ordered Rb<sub>0.5</sub>K<sub>0.5</sub>IO<sub>2</sub>F<sub>2</sub> (P2<sub>1</sub>); r2SCAN, of the electrons alone, at long wavelengths; optical birefringence: 0.086; n: 1.646
C<sub>2</sub>LuTa (P4/mmm); r2SCAN+rVV10; magnetic moment: 0.00 μB per atom
BaCu6P2 (P4/mmm); r2SCAN; Drude plasma frequency calculated with r2SCAN: 4.49 eV; line resistivity at 8 nm linewidth and 300 K (square cross-section, r2SCAN): 28.7 μΩ·cm; Ziman resistivity ρ<sub>e</sub>-ph at T = 77 K (r²SCAN): 3.39 μΩ·cm; phonon-limited (1/ρ)(dρ/dT) at room temperature: 0.36 % per K; Drude relaxation time at room temperature (r2SCAN): 12.5 fs; r2SCAN electrical resistivity anisotropy ratio (max/min): 1.97
magnesium dithiocyanate (C2/m); DD-r2SCANH; calculated bandgap energy: 6.61 eV
magnesium difluoride (I4/m); HSE06; calculated direct band gap: 9.65 eV [measured: MgF2 (P42/mnm): optical gap 11.8 eV (single crystal)]
GaMgPd<sub>2</sub> (Fm-3m); r2SCAN; integrated solar absorptance A<sub>sol</sub> of an optically flat surface: 25 %; plasmonic quality factor −ε<sub>1</sub>/ε<sub>2</sub> at 633 nm: 2.00; reflectance R at λ = 633 nm: 75 %; visible light transmittance of a film 10 nm thick: 60 %
BeCl<sub>4</sub>Hg (P4<sub>2</sub>/m); HSE06; calculated bandgap energy: 4.69 eV
Ta3Si2N6 (P-3m1); r2SCAN+rVV10, from the optical spectrum; free-carrier plasma frequency ω<sub>p</sub>: 1.62 eV